DFT results

According to HSE06 hybrid DFT, BaYCuS3 (space group Cmcm) has a magnetization M of 0.00 μB/atom.
At the HSE06 hybrid DFT level, double perovskite Ba2LuTaO6 shows a magnetization M of 0.00 μB/atom.
At the r2SCAN+rVV10 level, SrTlSb (space group Pnma) shows a magnetization M of 0.00 μB/atom.
According to r2SCAN+rVV10, Zr2SI2 (space group R-3m) has a magnetization M of 0.00 μB/atom.
At the DFT (PBEsol) level, Li5AuN2 (space group P-3m1) shows a magnetization M of 0.00 μB/atom.
At the r2SCAN meta-GGA level, YbNi2Si2 (space group I4/mmm) (remark: the magnetic order is undecided) shows a magnetization M of 0.00 μB/atom.
According to r2SCAN meta-GGA, RbAl3Te5 (space group Cm) has a magnetization M of 0.00 μB/atom.
According to r2SCAN meta-GGA, Ag2WO4 (space group P1) has a magnetization M of 0.00 μB/atom.
According to r2SCAN meta-GGA, Rb3AuSiF6 (space group P4/mbm) has a magnetization M of 0.00 μB/atom.
According to r2SCAN meta-GGA, BeGeO3 (space group Cc) has a magnetization M of 0.00 μB/atom.
According to r2SCAN+rVV10, Rb2(IO3)(NO3) (space group Pmn2_1) has a magnetization M of 0.00 μB/atom.
According to r2SCAN meta-GGA, NiBeSi (space group F-43m) has a magnetization M of 0.00 μB/atom.
According to r2SCAN+rVV10, NaBe4As4 (space group Cmmm) has a magnetization M of 0.00 μB/atom.
According to r2SCAN+rVV10, PoSe2 (space group P-3m1) has a magnetization M of 0.00 μB/atom.
At the r2SCAN+U level, LiNi3O4 (space group I4/mmm) (remark: the magnetic order is undecided) shows a magnetization M of 0.00 μB/atom.
At the r2SCAN meta-GGA level, OsPTe (space group P2_1/c) shows a magnetization M of 0.00 μB/atom.
At the DFT (PBEsol) level, Mg3Ti4C3O4 (space group R-3m) shows a magnetization M of 0.00 μB/atom.
At the rev-vdW-DF2 level, YPt2Te6 (space group P-3m1) shows a magnetization M of 0.00 μB/atom.
At the r2SCAN meta-GGA level, Ac3IrPt2Sn3 (space group P-62m) shows a magnetization M of 0.00 μB/atom.
At the r2SCAN meta-GGA level, SrAgAu4 (space group F-43m) shows a magnetization M of 0.00 μB/atom.
At the r2SCAN+rVV10 level, LiLuNiSn (space group F-43m) shows a magnetization M of 0.00 μB/atom.
At the r2SCAN+D4 level, MoO3 (space group Cm) shows a magnetization M of 0.00 μB/atom.
At the r2SCAN meta-GGA level, NaCl-type LaAs shows a magnetization M of 0.00 μB/atom.
At the r2SCAN meta-GGA level, CaSiN2 (space group I-42d) shows a magnetization M of 0.00 μB/atom.
According to r2SCAN meta-GGA, BaSrZn2O4 (space group Amm2) has a magnetization M of 0.00 μB/atom.
According to r2SCAN meta-GGA, Hf3Ir5B2 (space group P4/mbm) has a magnetization M of 0.00 μB/atom.
According to r2SCAN meta-GGA, PbSbTe (space group P-3m1) has a magnetization M of 0.00 μB/atom.
At the r2SCAN meta-GGA level, AgTaSiO5 (space group Cc) shows a magnetization M of 0.00 μB/atom.
According to r2SCAN meta-GGA, WOs (space group Pnma) has a magnetization M of 0.00 μB/atom.
According to r2SCAN meta-GGA, Na6Li2Hg (space group P4mm) has a magnetization M of 0.00 μB/atom.
According to r2SCAN+rVV10, RbMgCl3 (space group P6_3/mmc) has a magnetization M of 0.00 μB/atom.
According to r2SCAN+rVV10, Cs2KSc3Hf2S10 (space group Cm) has a magnetization M of 0.00 μB/atom.